DFT-r2SCAN gives Ga<sub>2</sub>SnTe(112) surface [I-42d] a surface energy σ of 0.59 J m⁻².
r2SCAN+D4 predicts that Se<sub>5</sub>Y(041) surface [Cmcm] has a surface energy σ of 0.18 J m⁻².
DFT-r2SCAN predicts that CeHf<sub>3</sub>O<sub>8</sub>(1-11) surface [P1] has a surface energy σ of 1.27 J m⁻².
DFT-r2SCAN predicts that MoW<sub>6</sub>(40-41) surface [R-3] has a surface energy σ of 3.82 J m⁻².